DFT results

Q: What does PET-MAD-S 1.6+D3(BJ) (machine-learned potential) give for cubic Al₄AsP₃ (space group #215)?
A: The polycrystalline longitudinal elastic wave velocity v_l is 7.127 km/s, the aggregate shear-wave velocity V_S is 4.076 km/s and the Debye temperature derived from elastic moduli is 490.4 K.

Task: estimate the r2SCAN result for orthorhombic Hf₂SnGeO₈ (space group #71).
Answer: polycrystalline longitudinal elastic wave velocity v_l 6.766 km/s, aggregate shear-wave velocity V_S 3.674 km/s and Debye temperature derived from elastic moduli 538.5 K